Simulation summary

formula, space group, case, functional, remark, result
cubic indium phosphide, "F-43m, No. 216", "interstitial manganese diffusion, zinc-blende, doubly positive, unpaired electrons: 5", DFT-HSE06, -, energy barrier for three-dimensional migration 0.98 eV
germanium dioxide, -, "interstitial sodium diffusion, α-quartz, singly positive", DFT-HSE06, "1 of the search's elastic bands or relaxations gave no result, which could hide a lower path; this method missed its lab check", migration barrier along [0 0 1] 0.08 eV
Ni2SiO4, Fd-3m, "Ni migration by the vacancy mechanism, charge: 2, path: the easiest", r²SCAN+U on a learned potential's paths, -, activation energy for migration 1.11 eV
cubic calcium fluoride, "Fm-3m, No. 225", "vacancy-mediated zinc diffusion on the calcium sublattice, fluorite-type, doubly negative", DFT-r2SCAN, -, energy barrier for three-dimensional migration 1.71 eV; highest saddle-point energy for solute jumps 1.12 eV
tetragonal lutetium pyrogermanate, "P41212, No. 92", "lutetium vacancy (V_Lu) diffusion, ion charge: 3, path: the easiest", HSE06 on a learned potential's paths, -, activation energy for migration 2.57 eV
hexagonal beryllium oxide, "P63mc, No. 186", "vacancy-mediated cadmium diffusion on the beryllium sublattice, wurtzite, doubly negative", DFT-r2SCAN, -, (0 0 1) in-plane migration barrier 2.15 eV; highest saddle-point energy for solute jumps 0.36 eV; three-dimensional diffusion barrier (upper limit) 2.27 eV
LaAlO3, -, "H migration by the interstitial mechanism, rhombohedral, charge +1", DFT-r2SCAN, this method missed its lab check, migration barrier in all three dimensions 0.21 eV
cubic gallium phosphide, "F-43m, No. 216", "interstitial zinc diffusion, zinc-blende, doubly positive", DFT-r2SCAN, -, energy barrier for three-dimensional migration 0.63 eV
BN, -, "P migration by the vacancy mechanism, hexagonal, on N's site, paired with a vacancy of N, charge +1", RPA+ on r²SCAN's orbitals, this method missed its lab check, activation energy for migration in the (0 0 1) plane 5.24 eV
magnesium oxide, -, "interstitial gold diffusion, rock-salt, singly positive", CCSD(T) embedded in RPA+, this method missed its lab check, migration barrier in all three dimensions 0.37 eV
monoclinic zirconia, "P21/c, No. 14", "vacancy-mediated niobium diffusion on the zirconium sublattice, monoclinic, triply negative", DFT-HSE06, -, migration barrier along [0 0 1] 3.18 eV; highest saddle-point energy for solute jumps 3.18 eV
HfO2, -, "C migration by the interstitial mechanism, monoclinic, charge -2", RPA+ on r²SCAN's orbitals, this method missed its lab check, activation energy for migration in the (1 0 0) plane 2.04 eV